First-principles data

[r2SCAN] amorphous In-Ga-O with In:Ga = 1:5, O atom (bonded to 2 In and 1 Ga; 3.44 Å from the defect) at an O vacancy holding one H (charge -1; as H on metal; the missing O was bonded to 1 In and 2 Ga; nearest metals Ga at 1.7 Å, In at 1.8 Å, Ga at 2.2 Å, Ga at 3.2 Å and Ga at 3.3 Å) (remark: not checked against measurements; a learned potential made the glass; metals trap two of the electrons, and in HSE06 such forms are almost never as stable as charge +1; without the cell's charged background, about 0.2 eV higher per unit of positive charge; with the core hole its sign may differ): initial-state contribution to the O 1s binding energy shift from the average over O atoms in the defect-free film = -0.27 eV, O 1s binding energy shift in the initial-state approximation, relative to the same atom without the defect = -0.17 eV
[r2SCAN] amorphous In-Zn-O with In:Zn = 5:1, O atom (bonded to 4 In; 3.07 Å from the defect) at interstitial H (charge -1; as H on metal; nearest metals In at 1.9 Å, In at 1.9 Å, In at 3.1 Å, In at 3.3 Å and Zn at 3.4 Å) (remark: not checked against measurements; a learned potential made the glass; usually not the lowest form at this charge; without the cell's charged background, about 0.2 eV higher per unit of positive charge; with the core hole its sign may differ): initial-state contribution to the O 1s binding energy shift from the average over O atoms in the defect-free film = 0.11 eV, O 1s binding energy shift in the initial-state approximation, relative to the same atom without the defect = -0.01 eV